amorphous gallium zinc oxide with an atomic Ga:Zn ratio of 1:1, O atom (bonded to 2 Ga and 1 Zn; 3.78 Å from the defect) at interstitial H (charge +1; as a hydroxyl; nearest metals Ga at 2.4 Å, Zn at 2.5 Å, Ga at 2.6 Å, Zn at 3.1 Å and Zn at 3.1 Å) by r²SCAN (remark: not checked against measurements; a learned potential made the glass; includes a lasting rearrangement of the glass; without the cell's charged background, about 0.2 eV higher per unit of positive charge; with the core hole its sign may differ) => O 1s binding energy shift in the initial-state approximation, relative to the O mean in the pristine film 0.12 eV, O 1s BE shift (initial state only, same atom, defective minus pristine) 0.04 eV
non-crystalline In–Ga–Zn oxide with [In]:[Ga]:[Zn] = 2:3:1, In atom (bonded to 6 O; to 4 O without the defect; 2.61 Å from the defect) at interstitial H (charge +1; as a hydroxyl; nearest metals Ga at 2.5 Å, In at 2.6 Å, Zn at 2.7 Å, In at 2.8 Å and Ga at 2.8 Å) by r²SCAN (remark: not checked against measurements; a learned potential made the glass; without the cell's charged background, about 0.2 eV higher per unit of positive charge; with the core hole its sign may differ) => In 1s binding energy shift in the initial-state approximation, relative to the In mean in the pristine film 0.15 eV, In 1s BE shift (initial state only, same atom, defective minus pristine) 0.42 eV
clean GaP(110) surface, etch step (*P)2(*PH)GaBr → the surface without it + GaBr(g) (GaBr leaving; once the site has reacted with 1 HBr), lateral cell area of 1.25 nm² by r2SCAN+rVV10 (remark: a structure isn't fully relaxed; it's only for a move to another site; its electronic state is in doubt; the saddle may be that of another motion) => ZPE correction to the activation energy -0.07 eV
TiSi2 (Cmcm), C49 structure, axes a < c < b, in tension along [010], other stresses relaxed by r²SCAN => true stress in tension at 1% strain 1.70 GPa, true stress in tension at 2.5% strain 4.02 GPa, true stress in tension at 5% strain 7.49 GPa, true stress in tension at 7.5% strain 10.5 GPa, true stress in tension at 10% strain 13.2 GPa, true stress in tension at 12.5% strain 15.7 GPa
C-type Y2O3, Hf substituting for Y next to Al substituting for Y, ground-state configuration in each charge state by r²SCAN (remark: not checked against measurements) => relaxation volume in charge state 0 -14.0 Å³
gas-phase protolysis Sc(MeCp)3 + HI → Sc(MeCp)2I + MeCpH, MeCpH: 1-methylcyclopentadiene by ωB97X-D3(BJ) => length of the first reactant's scandium–carbon bond undergoing reaction 2.50 angstrom, Mayer bond order of the reacting Sc-C bond in the first reactant 1.63, Hirshfeld charge of Sc in the first reactant 0.42 e, length of the reacting H–I bond in the second reactant 1.61 angstrom, Mayer bond order in reactant 2 of the H–I bond involved in the reaction 0.99
VSi2 (P6222, hexagonal), N trapped at a vacancy of V, N coordinated by 4 Si by r²SCAN (remark: not checked against measurements) => vacancy trapping energy of interstitial nitrogen neglecting zero-point energy (positive when trapping is favorable) 0.72 eV, vacancy trapping energy of interstitial nitrogen with zero-point correction (positive when trapping is favorable) 0.76 eV
2H-MoS2 (P63/mmc, hexagonal), Ti substituting for Mo next to N substituting for S, 2H polytype, at the measured lattice, charge -1, Cs symmetry, local vibrational mode: the 2nd highest of 5, mainly a stretch of Ti-N by r²SCAN => fraction of the mode's kinetic energy localized on the defect's N atom 0.82, mode KE fraction on one Ti (1.96 Å from defect N) 0.12, vibration angle of the defect's N atom with respect to the c-axis 56 deg
bare Co(0001), C atom (bonded to 2 H and 2 C; one of 2 alike) of intact adsorbed BuOH, coverage 1.19 per nm² by RPBE ΔSCF on r2SCAN+rVV10 geometries (remark: its lab check passed, but had no case like this; the hole is probably overscreened in this small cell) => EB(C 1s) (EF = 0, calibrated to one experimental line) 285.01 eV
monoclinic HfO2, Li in an interstitial position next to Y substituting for Hf, charge +1, spin 1/2, about C1 symmetry, nucleus: O with 2 Hf at 2.01 to 2.09 Å and 1 Y at 2.16 Å, 2.9 Å from the atom with the most spin by PBEsol on HSE06 geometries (remark: a lower, rearranged state exists) => a_iso(¹⁷O) -3.54 MHz, A_dip(¹⁷O) (A∥ = A_iso + 2A_dip) -7.38 MHz, ¹⁷O quadrupole coupling constant 1.54 MHz, integrated spin magnetization in the atom's Voronoi volume 0.047 electrons
aluminum-doped ZrO2 in the polar Pca2_1 phase, Al on 12.5% of cation sites with compensating V_O on 3.12% of O sites, (111) film, biaxial strain ε = +2%, one Zr28Al4O62 quasirandom cell, lowest-lying unconstrained +P to −P path found, 32 f.u. by r2SCAN+rVV10 (remark: not checked against measurements; the polar phase is strongly distorted) => energy barrier for polarization reversal 63.5 meV per formula unit
zinc-blende GaAs (F-43m, cubic), Au substituting for Ga, charge 0, spin 1, about C3v symmetry, nucleus: As with 3 Ga at 2.43 to 2.46 Å and 1 Au at 2.53 Å, 2.53 Å from the atom with the most spin, mean of 3 alike by r2SCAN on HSE06 geometries (remark: the ground state is unsure; sensitive to the k-mesh; rough, as it's sensitive to the k-mesh) => eQV_zz/h at the ⁷⁵As nucleus 39.2 MHz